Calculations on LaCsSSe in R3m with r2SCAN meta-GGA (remark: without LO-TO splitting) yield a highest phonon wavenumber at q = 0 (without LO–TO splitting) of 217 cm-1.